Calculated properties

[DFT-HSE06] interstitial H near the interface of HfO2/SiO2 on Si(001), 1.4 Å into the amorphous SiO2 from interface 1, the upper (001) face of Si against SiO2, bonded to 2 Si at charge +1, bonded to 1 Si at charge -1 (remark: one site in one model; its rebonding leaves an atom further out short of a bond; its depth differs with its charge; this method missed its lab check; includes rebonding): vertical charge transition level above the Si VBM (charge 0 → +1) = 0.14 eV, structural relaxation energy after vertical charging, q = 0 to q = +1 = 0.45 eV, mass-weighted displacement ΔQ between charge states +1 and 0 = 9.2 amu^½ Å